Formula  System  Method  Remark  Excess energy over a mechanical mixture of 0.125 perovskite SrTiO3 and 0.875 perovskite CaTiO3 [meV per formula unit]
perovskite SrTiO3 with 7 Ca for Sr in 8 formula units  one quasi-random cell, stress-free  LDA  not checked against measurements  33.1